DFT results

compound & space group & method & result \\
\hline
Hf3Zr5Al4 & Cm & AM05 & density of states within about 0.4 eV of the Fermi energy 0.746 states/eV per atom \\
ScIr3B2 & P6/mmm & WC & density of states within about 0.4 eV of the Fermi energy 0.441 states/eV per atom \\
Co2MnNiB2 & Fmm2 & PBEsol & density of states within about 0.4 eV of the Fermi energy 0.872 states/eV per atom; spin polarization near the Fermi level -32.53 %; maximum zone-centre vibrational frequency of the computational cell 561.3 cm-1; highest spin moment of any atom 2.321 μ_B; ΔE_mix vs. Fmmm CoNiB and Fmmm CoMnB 38.78 meV/atom \\
Y3BiO & Pm-3m & r2SCAN & density of states within about 0.4 eV of the Fermi energy 0.954 states/eV per atom; maximum zone-centre vibrational frequency of the computational cell 336.1 cm-1 \\